Computed values

According to ωB97X-D3(BJ), gaseous RuO2Br⁺ (triplet, cation of: bromodioxoruthenium) (remark: a ground state's spin is unsure) has a Ru-O distance (center to ligand) of 1.626 Å, a Ru-Br distance of 2.286 Å, a Br-Ru-O angle of 114 degrees and a O-Ru-O angle of 128 degrees.
According to ωB97X-D3(BJ), gaseous RuOCl⁺ (singlet, cation of: chlorooxoruthenium) has a Ru-O distance of 1.562 Å, a Ru-Cl distance of 2.139 Å and a Cl-Ru-O angle of 147 degrees.
At the ωB97X-D3(BJ) level, gaseous Ru(OMe)2⁺ (doublet, cation of: dimethoxoruthenium) (remark: a ground state's spin is unsure) shows a Ru-O distance (center to ligand) of 1.718 Å and a O-Ru-O angle of 180 degrees.
According to ωB97X-D3(BJ), gaseous Ru(OMe)2 (name: dimethoxoruthenium) has a Ru-O distance (center to ligand) of 1.894 Å and a O-Ru-O angle of 179 degrees.